DFT results

An O atom (bonded to 2 In and 1 Ga; 2.56 Å from the defect) at interstitial H (charge +1; as a hydroxyl; nearest metals In at 2.7 Å, In at 2.7 Å, In at 2.8 Å, In at 3.2 Å and Ga at 3.4 Å) in amorphous In-Ga-Zn-O (In:Ga:Zn = 2:1:1) was studied in DFT-r2SCAN (remark: not checked against measurements; a learned potential made the glass; without the cell's charged background, about 0.2 eV higher per unit of positive charge; with the core hole its sign may differ), where its initial-state ΔBE(O 1s) vs. the O mean in the defect-free film equals 0.61 eV and its initial-state O 1s core-level binding energy shift relative to the same atom in the defect-free structure equals 0.17 eV.
An O atom (bonded to 2 Ga and 1 Zn; to 2 In, 1 Ga and 1 Zn without the defect; 1.83 Å from the defect) at an O vacancy holding one H (charge -1; as H on metal; the missing O was bonded to 1 In, 1 Ga and 2 Zn; nearest metals Zn at 1.6 Å, Zn at 1.9 Å, Ga at 2.2 Å, In at 2.6 Å and Ga at 3.0 Å) in amorphous InGaZnO4 (cooled at 3 K/ps) was studied in DFT-r2SCAN (remark: not checked against measurements; a learned potential made the glass; metals trap two of the electrons, and in HSE06 such forms are almost never as stable as charge +1; without the cell's charged background, about 0.2 eV higher per unit of positive charge; with the core hole its sign may differ), where its initial-state ΔBE(O 1s) vs. the O mean in the defect-free film equals 0.17 eV and its initial-state O 1s core-level binding energy shift relative to the same atom in the defect-free structure equals 0.13 eV.
Within DFT-r2SCAN, an O atom (bonded to 2 In and 2 Zn; 2.97 Å from the defect) at an O vacancy (charge +2; the missing O was bonded to 3 In; nearest metals In at 2.3 Å, In at 2.6 Å, In at 2.6 Å, Zn at 2.9 Å and In at 2.9 Å) in amorphous In-Ga-Zn-O (In:Ga:Zn = 5:1:3) (remark: not checked against measurements; a learned potential made the glass; without the cell's charged background, about 0.2 eV higher per unit of positive charge; with the core hole its sign may differ) is found to have an initial-state ΔBE(O 1s) vs. the O mean in the defect-free film of 0.43 eV and an initial-state O 1s core-level binding energy shift relative to the same atom in the defect-free structure of 0.40 eV.
An O atom (bonded to 2 In and 2 Zn; 2.42 Å from the defect) at an O vacancy holding two H (charge +2; as one H on metal and a hydroxyl; the missing O was bonded to 1 In and 3 Zn; nearest metals Zn at 1.8 Å, In at 2.0 Å, Zn at 2.4 Å, Zn at 2.4 Å and In at 3.6 Å) in amorphous In-Ga-Zn oxide (In:Ga:Zn = 5:1:6) was studied in DFT-r2SCAN (remark: not checked against measurements; a learned potential made the glass; includes a lasting rearrangement of the glass; without the cell's charged background, about 0.2 eV higher per unit of positive charge; with the core hole its sign may differ), where its initial-state ΔBE(O 1s) vs. the O mean in the defect-free film equals 0.28 eV and its initial-state O 1s core-level binding energy shift relative to the same atom in the defect-free structure equals 0.64 eV.
Within DFT-r2SCAN, an O atom (bonded to 3 Zn; 3.41 Å from the defect) at an O vacancy (charge 0; the missing O was bonded to 1 In and 3 Zn; nearest metals Zn at 1.7 Å, In at 1.9 Å, Zn at 1.9 Å, Zn at 2.2 Å and Zn at 3.0 Å) in In-Zn-O in the amorphous phase (In:Zn at. ratio 1:3) (remark: not checked against measurements; a learned potential made the glass; it may ionize in a larger cell; with the core hole its sign may differ) is found to have an initial-state ΔBE(O 1s) vs. the O mean in the defect-free film of -0.65 eV and an initial-state O 1s core-level binding energy shift relative to the same atom in the defect-free structure of 0.11 eV.
An O atom (bonded to 4 In; 3.90 Å from the defect) at interstitial H (charge +1; as a hydroxyl; nearest metals Zn at 2.3 Å, In at 2.6 Å, In at 2.7 Å, In at 2.8 Å and In at 2.8 Å) in In-Zn-O in the amorphous phase (In:Zn at. ratio 2:1) was studied in DFT-r2SCAN (remark: not checked against measurements; a learned potential made the glass; without the cell's charged background, about 0.2 eV higher per unit of positive charge; with the core hole its sign may differ), where its initial-state ΔBE(O 1s) vs. the O mean in the defect-free film equals 0.14 eV and its initial-state O 1s core-level binding energy shift relative to the same atom in the defect-free structure equals 0.01 eV.
An O atom (bonded to 4 Zn; 3.00 Å from the defect) at an O vacancy holding one H (charge +1; as H on metal; the missing O was bonded to 1 In and 4 Zn; nearest metals Zn at 1.8 Å, Zn at 2.2 Å, In at 2.2 Å, Zn at 2.6 Å and Zn at 2.7 Å) in amorphous In-Zn oxide (In:Zn = 1:5) was studied in DFT-r2SCAN (remark: not checked against measurements; a learned potential made the glass; without the cell's charged background, about 0.2 eV higher per unit of positive charge; with the core hole its sign may differ), where its initial-state ΔBE(O 1s) vs. the O mean in the defect-free film equals -0.02 eV and its initial-state O 1s core-level binding energy shift relative to the same atom in the defect-free structure equals -0.12 eV.
An O atom (bonded to 4 In; 2.58 Å from the defect) at interstitial H (charge -1; as a hydroxyl; nearest metals In at 2.4 Å, In at 2.5 Å, In at 2.6 Å, Ga at 2.8 Å and In at 3.1 Å) in In-Ga-O in the amorphous phase (In:Ga at. ratio 2:1) was studied in DFT-r2SCAN (remark: not checked against measurements; a learned potential made the glass; the structure isn't a minimum in HSE06; it may ionize in a larger cell; metals trap two of the electrons, and in HSE06 such forms are almost never as stable as charge +1; without the cell's charged background, about 0.2 eV higher per unit of positive charge; with the core hole its sign may differ), where its initial-state ΔBE(O 1s) vs. the O mean in the defect-free film equals -0.24 eV and its initial-state O 1s core-level binding energy shift relative to the same atom in the defect-free structure equals -0.03 eV.
Within DFT-r2SCAN, an O atom (bonded to 3 In and 1 Zn; 3.04 Å from the defect) at interstitial H (charge +1; as a hydroxyl; nearest metals Zn at 2.3 Å, In at 2.4 Å, Ga at 2.5 Å, Zn at 2.7 Å and In at 3.0 Å) in amorphous In-Ga-Zn oxide (In:Ga:Zn = 4:2:3) (remark: not checked against measurements; a learned potential made the glass; includes a lasting rearrangement of the glass; without the cell's charged background, about 0.2 eV higher per unit of positive charge; with the core hole its sign may differ) is found to have an initial-state ΔBE(O 1s) vs. the O mean in the defect-free film of -0.40 eV and an initial-state O 1s core-level binding energy shift relative to the same atom in the defect-free structure of 0.15 eV.
Within DFT-r2SCAN, an O atom (bonded to 4 In; 3.69 Å from the defect) at interstitial H (charge -1; as a hydroxyl; nearest metals In at 2.9 Å, In at 2.9 Å, In at 2.9 Å, In at 3.0 Å and In at 3.0 Å) in am-In₂O₃ (remark: not checked against measurements; a learned potential made the glass; it may ionize in a larger cell; metals trap two of the electrons, and in HSE06 such forms are almost never as stable as charge +1; includes a lasting rearrangement of the glass; without the cell's charged background, about 0.2 eV higher per unit of positive charge; with the core hole its sign may differ) is found to have an initial-state ΔBE(O 1s) vs. the O mean in the defect-free film of 0.38 eV and an initial-state O 1s core-level binding energy shift relative to the same atom in the defect-free structure of 0.23 eV.
An O atom (bonded to 3 Ga; 2.34 Å from the defect) at an O vacancy (charge +2; the missing O was bonded to 3 Ga; nearest metals Ga at 2.6 Å, Ga at 2.8 Å, Ga at 2.8 Å, Ga at 3.0 Å and Ga at 3.2 Å) in am-Ga₂O₃ was studied in DFT-r2SCAN (remark: not checked against measurements; a learned potential made the glass; without the cell's charged background, about 0.2 eV higher per unit of positive charge; with the core hole its sign may differ), where its initial-state ΔBE(O 1s) vs. the O mean in the defect-free film equals 0.52 eV and its initial-state O 1s core-level binding energy shift relative to the same atom in the defect-free structure equals 0.26 eV.
Within DFT-r2SCAN, an O atom (bonded to 4 In; 3.59 Å from the defect) at an O vacancy holding one H (charge -1; as H on metal; the missing O was bonded to 4 In; nearest metals In at 2.2 Å, In at 2.2 Å, In at 2.2 Å, In at 2.3 Å and In at 3.6 Å) in amorphous In-Ga-Zn oxide (In:Ga:Zn = 10:1:1) (remark: not checked against measurements; a learned potential made the glass; it may ionize in a larger cell; metals trap two of the electrons, and in HSE06 such forms are almost never as stable as charge +1; without the cell's charged background, about 0.2 eV higher per unit of positive charge; with the core hole its sign may differ) is found to have an initial-state ΔBE(O 1s) vs. the O mean in the defect-free film of 0.09 eV and an initial-state O 1s core-level binding energy shift relative to the same atom in the defect-free structure of 0.05 eV.
An O atom (bonded to 2 In, 1 Ga and 1 Zn; 3.03 Å from the defect) at interstitial H (charge -1; as H on metal; nearest metals Ga at 1.7 Å, Ga at 1.8 Å, In at 2.7 Å, Zn at 3.0 Å and Ga at 3.3 Å) in amorphous In-Ga-Zn-O (In:Ga:Zn = 2:1:2) was studied in DFT-r2SCAN (remark: not checked against measurements; a learned potential made the glass; usually not the lowest form at this charge; without the cell's charged background, about 0.2 eV higher per unit of positive charge; with the core hole its sign may differ), where its initial-state ΔBE(O 1s) vs. the O mean in the defect-free film equals 0.33 eV and its initial-state O 1s core-level binding energy shift relative to the same atom in the defect-free structure equals -0.04 eV.
Within DFT-r2SCAN, an O atom (bonded to 4 In; 3.46 Å from the defect) at interstitial H (charge -1; as a hydroxyl; nearest metals Ga at 2.7 Å, In at 2.7 Å, In at 2.8 Å, In at 2.9 Å and In at 3.1 Å) in amorphous In-Ga-Zn-O (In:Ga:Zn = 2:2:1) (remark: not checked against measurements; a learned potential made the glass; metals trap two of the electrons, and in HSE06 such forms are almost never as stable as charge +1; without the cell's charged background, about 0.2 eV higher per unit of positive charge; with the core hole its sign may differ) is found to have an initial-state ΔBE(O 1s) vs. the O mean in the defect-free film of -0.28 eV and an initial-state O 1s core-level binding energy shift relative to the same atom in the defect-free structure of -0.26 eV.
Within DFT-r2SCAN, an O atom (bonded to 1 In, 1 Ga and 1 Zn; 3.50 Å from the defect) at interstitial H (charge -1; as a hydroxyl; nearest metals Zn at 2.5 Å, Zn at 2.5 Å, Zn at 2.5 Å, Ga at 3.2 Å and Ga at 3.2 Å) in amorphous In-Ga-Zn-O (In:Ga:Zn = 1:2:1) (remark: not checked against measurements; a learned potential made the glass; metals trap two of the electrons, and in HSE06 such forms are almost never as stable as charge +1; includes a lasting rearrangement of the glass; without the cell's charged background, about 0.2 eV higher per unit of positive charge; with the core hole its sign may differ) is found to have an initial-state ΔBE(O 1s) vs. the O mean in the defect-free film of 0.31 eV and an initial-state O 1s core-level binding energy shift relative to the same atom in the defect-free structure of 0.18 eV.
An O atom (neighbours In at 2.10 Å (which has 5 O), In at 2.22 Å (6 O), In at 2.30 Å (5 O), In at 2.35 Å (6 O); 2.99 Å from the defect) at an O vacancy holding one H (charge +1; as H on metal; the missing O was bonded to 2 In and 1 Ga; nearest metals In at 1.8 Å, In at 2.0 Å, Ga at 2.8 Å, In at 3.6 Å and Ga at 3.7 Å) in amorphous In-Ga oxide (In:Ga = 1:1) was studied in DFT-r2SCAN (remark: not checked against measurements; a learned potential made the glass; includes a lasting rearrangement of the glass; without the cell's charged background, about 0.2 eV higher per unit of positive charge; with the core hole its sign may differ), where its initial-state ΔBE(O 1s) vs. the O mean in the defect-free film equals 0.16 eV and its initial-state O 1s core-level binding energy shift relative to the same atom in the defect-free structure equals 0.63 eV.